Compound; Space group; System; Method; Remark; Theoretical band-gap energy [eV]
AlGa3B4N4P4; P-6m2, #187; -; HSE06@PBE; -; 0.59
Pb2SnTiO6; P4/mmm; -; HSE06; -; 3.01
Sn2C3Si3; P3m1, #156; at 2 GPa; PBEsol; -; 0.00
Al2B2N3P; P-6m2; -; LDA; doubtful: the gap is so narrow that the bands may be crossed or inverted; 0.10